bixbyite indium oxide, Sn_{In}-O_{i} pair, charge 0, spin 1/2, on the In site with 6 O at a mean 2.19 Å, about C1 symmetry, nucleus: In with 6 O at 2.13 to 2.31 Å, 3.17 Å from the atom with the most spin
functional: DD-PBE0 on HSE06 geometries
remark: this charge is never the stable one
quadrupole coupling eQVzz/h of ¹¹⁵In: 201 MHz
net spin on the atom (in its Voronoi cell): -0.003 electrons